the hexagonal KZnSb(0001) surface (P6₃/mmc) was studied in r²SCAN (remark: on (0001), next to K, Sb and Zn), where its ΔE‡_diss from H₂(g) (r²SCAN) equals 1.087 eV, its E_FS(H₂ dissociation, adjacent fragments, r²SCAN) equals 0.84 eV and its r²SCAN transition state energy for dissociative chemisorption of H₂ equals 1.09 eV.

Within r²SCAN, the orthorhombic ZrFeSi(101) surface (Pnma) (remark: on (101), with the saddle 0.33 eV below the gas) is found to have a ΔE‡_diss from H₂(g) (r²SCAN) of 0 eV.

Within r²SCAN, the (011) surface of MnP-type NiSi (Pnma) (remark: on (011), nearest to Si) is found to have a ΔE‡_diss from H₂(g) (r²SCAN) of 0.474 eV and a r²SCAN transition state energy for dissociative chemisorption of H₂ of 0.47 eV.

The (100) surface of Zr4Cu2In5 (C2/m) was studied in r²SCAN (remark: on (100), next to Zr), where its ΔE‡_diss from H₂(g) (r²SCAN) equals 0.13 eV, its ΔE‡_diss(H₂*, r²SCAN) equals 0.30 eV and its r²SCAN transition state energy for dissociative chemisorption of H₂ equals 0.13 eV.

the hexagonal Cu₃Sn(0001) surface (P6₃/mmc) was studied in r²SCAN (remark: on (0001), next to Cu), where its ΔE‡_diss from H₂(g) (r²SCAN) equals 0.861 eV and its r²SCAN transition state energy for dissociative chemisorption of H₂ equals 0.86 eV.

Within r²SCAN, the orthorhombic Hg₂BeTe₃(010) surface (Cmc2₁) (remark: on (010), next to Hg and Te) is found to have a ΔE‡_diss from H₂(g) (r²SCAN) of 1.471 eV, a r²SCAN transition state energy for dissociative chemisorption of H₂ of 1.47 eV and an E_FS(H₂ dissociation, adjacent fragments, r²SCAN) of 0.93 eV.

Within r²SCAN, the (101) surface of Cu2ZnSiTe2Se2 (C2) (remark: on (101), next to Se and Si) is found to have a ΔE‡_diss from H₂(g) (r²SCAN) of 0.93 eV, a r²SCAN transition state energy for dissociative chemisorption of H₂ of 0.93 eV and an E_FS(H₂ dissociation, adjacent fragments, r²SCAN) of -0.22 eV.

The (100) surface of Mn7GeN2 (P4/mmm) was studied in r²SCAN (remark: on the Mn3Ge side of (100), next to Mn), where its ΔE‡_diss from H₂(g) (r²SCAN) equals 0.005 eV, its ΔE‡_diss(H₂*, r²SCAN) equals 0.09 eV, its r²SCAN transition state energy for dissociative chemisorption of H₂ equals 0.00 eV and its E_FS(H₂ dissociation, adjacent fragments, r²SCAN) equals -0.58 eV.